With r²SCAN, we obtain for Ta impurity in RuSi (#221) (rich limits set by the pure elements or spontaneous vacancies, ignoring other compounds) (remark: this method missed its lab check; may not be converged with the cell's size; this route is in doubt) a Ru-rich equilibrium activation enthalpy of diffusion via V_Si, with its most stable site as the zero of energy of 4.33 eV and an activation energy for Si-vacancy-mediated diffusion at equilibrium under Si-rich conditions, referenced to the most stable site of 4.67 eV.

With r²SCAN, we obtain for dissolved K in CoSi2 (Fm-3m) (rich limits set by the pure elements or spontaneous vacancies, ignoring other compounds) (remark: this method missed its lab check; this route is in doubt) a Co-rich equilibrium activation enthalpy of diffusion via V_Si, with its most stable site as the zero of energy of 1.25 eV and an activation energy for Si-vacancy-mediated diffusion at equilibrium under Si-rich conditions, referenced to the most stable site of 2.83 eV.